DFT (r2SCAN) gives Sc2TaCo9 in R-3m, no. 166 a DOS at E_F with SOC of 1.10 per eV per atom and a cohesive energy per atom with spin-orbit coupling (SOC) of 4.85 eV/atom. r²SCAN+rVV10 gives BaAgTe2Se4 in I-42m, no. 121 a DOS at E_F with SOC of 0.38 per eV per atom. DFT (r2SCAN) predicts that MgIr3 in Imm2, no. 44 has a DOS at E_F with SOC of 0.47 per eV per atom and a cohesive energy per atom with spin-orbit coupling (SOC) of 5.49 eV/atom. DFT (r2SCAN) predicts that Pd2InSb in P21/c has a DOS at E_F with SOC of 0.25 per eV per atom. DFT (r2SCAN) predicts that TaNiPdPt in I-4m2 has a DOS at E_F with SOC of 0.38 per eV per atom. DFT (r2SCAN) predicts that Y2Pt3CuSn4 in P-4m2, no. 115 has a DOS at E_F with SOC of 0.38 per eV per atom. DFT (r2SCAN) gives La5PtIn2 in Pbam a DOS at E_F with SOC of 1.00 per eV per atom. r²SCAN+rVV10 predicts that RbCuScTe3 in Cmcm, no. 63 has a DOS at E_F with SOC of 0.36 per eV per atom. DFT (r2SCAN) predicts that Ba2Pd3Ga4Sn in P-4m2 has a DOS at E_F with SOC of 0.55 per eV per atom. DFT (r2SCAN) predicts that Yb5Ge4 in Pnma, no. 62 has a DOS at E_F with SOC of 3.73 per eV per atom. DFT (r2SCAN) gives MgRh4Sn3 in I4/mmm, no. 139 a DOS at E_F with SOC of 0.44 per eV per atom. r²SCAN+rVV10 predicts that Y5BiSb4 in Immm, no. 71 has a DOS at E_F with SOC of 0.13 per eV per atom.